Computed values

NiPt3Se4 (space group Fmmm, orthorhombic) by r²SCAN -> heat of formation -0.33 eV/atom
V2FeIr9 (space group P4/mmm, tetragonal) by PBEsol (remark: not the ground state) -> bulk modulus B0 341 GPa
Ga2SeS (space group R3m, rhombohedral) by r²SCAN+D3(BJ) -> lowest Γ-point phonon frequency excluding acoustic modes (imaginary reported as negative) 59.80 cm-1
C6H11NO2 (space group Pna2_1, orthorhombic), pressurized to 4 GPa by r²SCAN+D3(BJ) -> volume 6.8 Å3/atom